We ran r2SCAN+rVV10 on diethylzinc adsorbed on a full inhibitor layer of (dimethylamino)trimethylsilane (bound by SiMe3(NMe2) + H* → SiC3H9* + C2H7N; 2.5 per nm²) on amorphous HfO2 with 6.7 OH/nm² (1.19 nm² of surface per supercell) (remark: one patch of a glass that a learned potential made) and found that its shortest distance from the molecule's Zn to an inhibitor's H is 2.57 Å, its height of the precursor's Zn above the undisturbed layer's top heavy atom is -0.3 Å and its net Bader charge of the adsorbed molecule is -0.01 e.